Calculated properties

Calculations on vacancy-assisted Cd migration in Mo-Al compound Mo3Al (Pm-3n) (substituting for Mo, as a complex with a vacant Mo site) with RPBE on r²SCAN geometries (remark: not checked against measurements; an upper bound; activation energies built on it missed their lab check) yield a migration barrier Em (∥ [010]) of 3.75 eV, an upper bound on the migration barrier for three-dimensional diffusion of 4.18 eV and a highest saddle-point energy for solute jumps, relative to the most stable solute–vacancy pair of 2.41 eV.
Calculations on Co interstitial migration in ditungsten nitride (I41/amd) with r2SCAN (remark: not checked against measurements; the host's order may not be its lowest; the ideal crystal is unstable in this method; a lower, disordered structure isn't counted) yield a 3D migration barrier of 1.92 eV and a transition-state solution energy of Co, highest saddle, vs. elemental bulk Co of 5.56 eV.
Calculations on an adatom of tungsten on the C11b WSi2(101) surface with silicon as the topmost layer (ideal bulk truncation, energetically most favorable termination) with RPBE (remark: the same calculation in r2SCAN missed its lab check on pure metals' adatoms; uses lower magnetic states in which it wasn't relaxed; this ideal face wouldn't be stable in equilibrium) yield a migration energy Em for motion along [010] of 0.87 eV.
With optB86b-vdW on r²SCAN geometries, we obtain for vacancy-assisted In migration in Sc-Al compound ScAl (Pm-3m) (In substituting for Sc together with an Sc vacancy as the initial state, whose lowest-energy solute-vacancy complex places In on an Al site) (remark: not checked against measurements; the whole cell distorts, so it may depend on the cell's size; an upper bound; activation energies built on it missed their lab check) a 3D migration barrier of 1.56 eV and a highest saddle-point energy for solute jumps, relative to the most stable solute–vacancy pair of 1.23 eV.
With optB86b-vdW on r²SCAN geometries, we obtain for vacancy-assisted Cr migration in niobium disilicide (P6222) (substituting for Nb, as a complex with a vacant Nb site) (remark: not checked against measurements; an upper bound; activation energies built on it missed their lab check) a migration barrier Em (∥ [010]) of 4.76 eV, an upper bound on the migration barrier for three-dimensional diffusion of 4.88 eV and a highest saddle-point energy for solute jumps, relative to the most stable solute–vacancy pair of 4.76 eV.
Calculations on Br interstitial migration in theta-aluminum oxide (path: the lowest for long-range travel along one line, charge +1) with PBEsol (remark: not checked against measurements) yield an Em of 0.30 eV, an activation volume for migration (positive when the barrier increases with pressure) of 2.3 Å³, a strain derivative of the migration barrier for biaxial strain in the (001) plane (tensile positive) of -176 meV/% and a strain coefficient of the migration energy under uniaxial tension along [100] of -55 meV/%.
With r2SCAN, we obtain for diffusion of the pair of substitutional Cu and a vacancy on Al sites along the coincidence interface of Al3Sc(111) with O-terminated α-quartz SiO2(0001) (domain-matched at 3:4 surface unit cells, 30° twist, SiO2 carrying strains of 1.7% and 1.7%) (remark: this method missed its lab check; an idealized interface; a lower structure may exist) a ΔEm ([10-1]) of 1.97 eV, a ΔEm ([-12-1]) of 1.97 eV, a lowest-direction migration energy relative to bulk of 0.82 eV and a migration barrier in the easiest direction minus the bulk's, plus the segregation energy of -1.36 eV.
With PBEsol on r²SCAN geometries, we obtain for Ge migration by the interstitial mechanism in Ta5N6 (P63/mcm) (remark: not checked against measurements; a lower path may be missing; may be a little too low, as the path may rely on the cell's periodic images) a migration energy in the (001) plane of 3.56 eV, an upper bound on the migration barrier for three-dimensional diffusion of 7.27 eV and a transition-state solution energy of Ge, highest saddle, vs. elemental bulk Ge of 7.80 eV.
Calculations on vacancy-assisted Li migration in tantalum diboride (P6/mmm) (substituting for Ta, as a complex with a vacant Ta site) with optB86b-vdW on r²SCAN geometries (remark: not checked against measurements; activation energies built on it missed their lab check) yield a migration energy in the (001) plane of 6.00 eV, an upper bound on the migration barrier for three-dimensional diffusion of 8.53 eV and a highest saddle-point energy for solute jumps, relative to the most stable solute–vacancy pair of 2.04 eV.
Calculations on diffusion of the pair of substitutional As and a vacancy on Si sites in bulk tetragonal MoSi2 with r2SCAN (remark: this method missed its lab check) yield a migration energy barrier of 0.91 eV.
Calculations on Re interstitial migration in titanium disilicide (Cmcm) (setting with a shortest and b longest) with PBEsol on r²SCAN geometries (remark: not checked against measurements) yield a migration barrier Em (∥ [100]) of 2.98 eV, a migration energy in the (010) plane of 2.98 eV, an upper bound on the migration barrier for three-dimensional diffusion of 4.00 eV and a transition-state solution energy of Re, highest saddle, vs. elemental bulk Re of 6.01 eV.
Calculations on diffusion of the interstitial O along the coincidence interface of IrAl(110) with Ta-terminated WC-type TaN(0001) (matched at 9:16 surface cells, rotated by 5.9°, TaN strained by -0.4% and -4.2%) with PBEsol (remark: the same calculation in r2SCAN missed its lab check; an idealized interface) yield a ΔEm ([001]) of 2.46 eV, a ΔEm ([1-10]) of 2.46 eV, a lowest-direction migration energy relative to bulk of 2.17 eV and a migration barrier in the easiest direction minus the bulk's, plus the segregation energy of -1.16 eV.
Calculations on Sc migration by the vacancy mechanism in Ni3Si (Pm-3m) (starting from Sc on Ni's site and a vacancy of Ni, whose lowest pair has Sc moved to Si's site) with optB86b-vdW on r²SCAN geometries (remark: not checked against measurements; an upper bound; activation energies built on it missed their lab check) yield a 3D migration barrier of 1.24 eV and a highest saddle-point energy for solute jumps, relative to the most stable solute–vacancy pair of 0.06 eV.
Calculations on diffusion of the pair of substitutional Ru and a vacancy on Cu sites along the (112)[1-10] symmetric tilt grain boundary in θ-CuAl2 with r2SCAN (remark: not checked against measurements; a path might leave an antisite behind; a lower path may exist) yield a ΔEm ([1-10]) of 2.72 eV, a ΔEm ([11-1]) of 2.72 eV, a lowest-direction migration energy relative to bulk of 0.85 eV and a migration barrier in the easiest direction minus the bulk's, plus the segregation energy of -0.72 eV.
With PBEsol, we obtain for In interstitial migration in zirconium orthosilicate (I41/amd) (path: the lowest for long-range travel along one line, charge +1) (remark: not checked against measurements) an Em of 0.12 eV, an activation volume for migration (positive when the barrier increases with pressure) of -0.2 Å³, a strain derivative of the migration barrier for biaxial strain in the (001) plane (tensile positive) of 11 meV/% and a strain coefficient of the migration energy under uniaxial tension along [100] of 5 meV/%.
With RPBE on r²SCAN geometries, we obtain for vacancy-assisted K migration in Ir-Al compound IrAl (Pm-3m) (substituting for Ir, as a complex with a vacant Ir site) (remark: not checked against measurements; an upper bound; activation energies built on it missed their lab check) a 3D migration barrier of 4.19 eV and a highest saddle-point energy for solute jumps, relative to the most stable solute–vacancy pair of 0.87 eV.
Calculations on vacancy-assisted vanadium migration in zirconium (P63/mmc) (substituting for Zr, as a complex with a vacant Zr site) with r2SCAN (remark: not checked against measurements) yield a migration energy in the (001) plane of 0.68 eV, an upper bound on the migration barrier for three-dimensional diffusion of 0.73 eV, a highest saddle-point energy for solute jumps, relative to the most stable solute–vacancy pair of 0.68 eV and a vacancy–solute binding energy, positive for attraction of 0.09 eV.
With PBEsol on r²SCAN geometries, we obtain for Mg interstitial migration in tantalum mononitride (P-6m2) (remark: not checked against measurements) a migration energy in the (001) plane of 3.05 eV, an upper bound on the migration barrier for three-dimensional diffusion of 4.62 eV and a transition-state solution energy of Mg, highest saddle, vs. elemental bulk Mg of 13.11 eV.
With r2SCAN, we obtain for Fe interstitial migration in Ti2CN (I41/amd) (ordered alloy) (remark: not checked against measurements) a migration barrier Em (∥ [100]) of 0.40 eV, a 3D migration barrier of 1.06 eV and a transition-state solution energy of Fe, highest saddle, vs. elemental bulk Fe of 6.89 eV.
Calculations on Sn migration by the vacancy mechanism in WC (P-6m2) (on W's site, paired with a vacancy of W) with r2SCAN (remark: not checked against measurements; activation energies built on it missed their lab check) yield a migration energy in the (001) plane of 4.03 eV, an upper bound on the migration barrier for three-dimensional diffusion of 4.17 eV and a highest saddle-point energy for solute jumps, relative to the most stable solute–vacancy pair of 1.31 eV.
Calculations on diffusion of the pair of substitutional In and a vacancy on Al sites in bulk L12 Al3Sc with PBEsol (remark: not checked against measurements) yield a migration energy barrier of 1.05 eV.
Calculations on Nb interstitial migration in dinickel silicide (Pnma) (short axis b, intermediate axis a, long axis c) with PBEsol on r²SCAN geometries (remark: not checked against measurements; the whole cell distorts, so it may depend on the cell's size) yield a migration barrier Em (∥ [010]) of 1.61 eV, a 3D migration barrier of 2.26 eV and a transition-state solution energy of Nb, highest saddle, vs. elemental bulk Nb of 5.49 eV.
Calculations on Sc migration by the vacancy mechanism in RuSi (Pm-3m) (on Ru's site, paired with a vacancy of Ru) with optB86b-vdW on r²SCAN geometries (remark: not checked against measurements; an upper bound; activation energies built on it missed their lab check) yield a 3D migration barrier of 3.48 eV and a highest saddle-point energy for solute jumps, relative to the most stable solute–vacancy pair of 2.42 eV.
Calculations on K migration by the vacancy mechanism in Ag (Fm-3m) (on Ag's site, paired with a vacancy of Ag) with RPBE on r²SCAN geometries (remark: not checked against measurements) yield a 3D migration barrier of 0.57 eV, a highest saddle-point energy for solute jumps, relative to the most stable solute–vacancy pair of 0.02 eV and a vacancy–solute binding energy, positive for attraction of 0.41 eV.